Task: estimate the transition-state theory on HSE06-D3(BJ)//r2SCAN+rVV10 result for the ligand transfer F* + AlCl(CH3)2 → Cl* + AlF(CH3)2, which hands Cl to the added Zr atom (originally bonded to 6 F) on β-ZrF4(100) with one added ZrF4 unit (1.54 nm² cell) (remark: r2SCAN+rVV10 missed its lab check on barriers; a higher saddle may lie on the way; a lower path may exist; the products lie above the transition state; the saddle may be that of another motion).
Answer: log10 of the rate constant of crossing the barrier in s⁻¹ (from the adsorbed state, 150 °C) 7.8, log10 of the rate constant of crossing the barrier in s⁻¹ (from the adsorbed state, 250 °C) 8.8 and log10 of the rate constant of crossing the barrier in s⁻¹ (from the adsorbed state, 350 °C) 9.5